Computed values

optB86b-vdW predicts that TiTa4NbC6 in P3m1 has a density of states within about 0.4 eV of the Fermi level of 0.322 states/eV per atom.
PBEsol+D3(BJ) gives Cu3Au3Ga2 in Fmmm a density of states within about 0.4 eV of the Fermi level of 0.314 states/eV per atom.
PBEsol predicts that In3BN4 in P-43m has a density of states within about 0.4 eV of the Fermi level of 0.091 states/eV per atom, a shear modulus (Hill average) of 79.80 GPa, a Young's modulus (Hill average) of 207.4 GPa, a highest zone-centre vibration of the computed cell of 684.7 cm⁻¹, an energy of mixing from BN and InN in the F-43m structure of 298.7 meV/atom and a Poisson's ratio (Hill average) of 0.300.
PBEsol gives Sc2Ag2AlIn in Pm (remark: doubtful: it relaxed to a cell whose proportions differ from the given one's by over 8%) a density of states within about 0.4 eV of the Fermi level of 0.688 states/eV per atom, a highest zone-centre vibration of the computed cell of 274.7 cm⁻¹ and an energy of mixing from ScAgIn and ScAgAl in the P-6m2 structure of 11.16 meV/atom.